DFT results

Formula  Space group  Theory  Result
TiAsSe  Immm, no. 71  DFT-r2SCAN  imaginary part of the interband dielectric function at 0.5 eV 30; imaginary part of the interband dielectric function at 0.75 eV 20; imaginary part of the interband dielectric function at 1 eV 16; imaginary part of the interband dielectric function at 1.25 eV 17; imaginary part of the interband dielectric function at 1.5 eV 32; imaginary part of the interband dielectric function at 2 eV 20
strontium rhodium palladium arsenide Sr2Rh3PdAs4  P-4m2, no. 115  DFT-r2SCAN  imaginary part of the interband dielectric function at 0.5 eV 62; imaginary part of the interband dielectric function at 0.75 eV 42; imaginary part of the interband dielectric function at 1 eV 28; imaginary part of the interband dielectric function at 1.25 eV 26; imaginary part of the interband dielectric function at 1.5 eV 17; imaginary part of the interband dielectric function at 2 eV 8.4
LaMgGa6  Pmm2  DFT-r2SCAN  imaginary part of the interband dielectric function at 0.5 eV 166; imaginary part of the interband dielectric function at 0.75 eV 108; imaginary part of the interband dielectric function at 1 eV 77; imaginary part of the interband dielectric function at 1.25 eV 53; imaginary part of the interband dielectric function at 1.5 eV 41; imaginary part of the interband dielectric function at 2 eV 29
yttrium nickel nitride Y2NiN2  I4/mmm, no. 139  DFT-r2SCAN  imaginary part of the interband dielectric function at 0.5 eV 19; imaginary part of the interband dielectric function at 0.75 eV 25; imaginary part of the interband dielectric function at 1 eV 39; imaginary part of the interband dielectric function at 1.25 eV 16; imaginary part of the interband dielectric function at 1.5 eV 8.7; imaginary part of the interband dielectric function at 2 eV 5.5
La-Co-Pt compound La6Co2Pt  P-31m, no. 162  r²SCAN+rVV10  imaginary part of the interband dielectric function at 3 eV 11; imaginary part of the interband dielectric function at 5 eV 4.8
thallium rhodium oxide Tl3RhO6  R-3, no. 148  DFT-r2SCAN  imaginary part of the interband dielectric function at 0.5 eV 7.8; imaginary part of the interband dielectric function at 0.75 eV 4.5; imaginary part of the interband dielectric function at 1 eV 3.4; imaginary part of the interband dielectric function at 1.25 eV 3.3; imaginary part of the interband dielectric function at 1.5 eV 3.8; imaginary part of the interband dielectric function at 2 eV 6.9
Ag3SiS4  Pmn21  DFT-r2SCAN  imaginary part of the interband dielectric function at 0.5 eV 20; imaginary part of the interband dielectric function at 0.75 eV 6.5; imaginary part of the interband dielectric function at 1 eV 4.0; imaginary part of the interband dielectric function at 1.25 eV 3.1; imaginary part of the interband dielectric function at 1.5 eV 1.9; imaginary part of the interband dielectric function at 2 eV 0.94
Ba-La-Pt compound BaLa2Pt9  R-3m, no. 166  DFT-r2SCAN  imaginary part of the interband dielectric function at 3 eV 15; imaginary part of the interband dielectric function at 5 eV 7.9
Y-Mg-Ni-Cu compound YMgNiCu  F-43m, no. 216  DFT-r2SCAN  imaginary part of the interband dielectric function at 3 eV 5.2; imaginary part of the interband dielectric function at 5 eV 7.8
Li-Ca-Sn compound Li2CaSn  Fm-3m, no. 225  DFT-r2SCAN  imaginary part of the interband dielectric function at 3 eV 18; imaginary part of the interband dielectric function at 5 eV 9.2
Sr3Au4In2  C2/m  DFT-r2SCAN  imaginary part of the interband dielectric function at 3 eV 7.2; imaginary part of the interband dielectric function at 5 eV 5.4
Ti5As2S  Pbam, no. 55  DFT-r2SCAN  imaginary part of the interband dielectric function at 0.5 eV 87; imaginary part of the interband dielectric function at 0.75 eV 52; imaginary part of the interband dielectric function at 1 eV 36; imaginary part of the interband dielectric function at 1.25 eV 31; imaginary part of the interband dielectric function at 1.5 eV 32; imaginary part of the interband dielectric function at 2 eV 20
Ag8Zn3Ga2  C2/m  DFT-r2SCAN  imaginary part of the interband dielectric function at 3 eV 8.0; imaginary part of the interband dielectric function at 5 eV 3.8
ordered Hf0.5Ti0.5As0.5P0.5  P-3m1, no. 164  DFT-r2SCAN  imaginary part of the interband dielectric function at 0.5 eV 48; imaginary part of the interband dielectric function at 0.75 eV 42; imaginary part of the interband dielectric function at 1 eV 36; imaginary part of the interband dielectric function at 1.25 eV 30; imaginary part of the interband dielectric function at 1.5 eV 23; imaginary part of the interband dielectric function at 2 eV 20
Zr2IrGe2  P4/mbm  DFT-r2SCAN  imaginary part of the interband dielectric function at 0.5 eV 8.5; imaginary part of the interband dielectric function at 0.75 eV 17; imaginary part of the interband dielectric function at 1 eV 22; imaginary part of the interband dielectric function at 1.25 eV 19; imaginary part of the interband dielectric function at 1.5 eV 22; imaginary part of the interband dielectric function at 2 eV 19
nickel sulfide Ni9S8  Fm-3m, no. 225  DFT-r2SCAN  imaginary part of the interband dielectric function at 0.5 eV 75; imaginary part of the interband dielectric function at 0.75 eV 33; imaginary part of the interband dielectric function at 1 eV 18; imaginary part of the interband dielectric function at 1.25 eV 14; imaginary part of the interband dielectric function at 1.5 eV 13; imaginary part of the interband dielectric function at 2 eV 17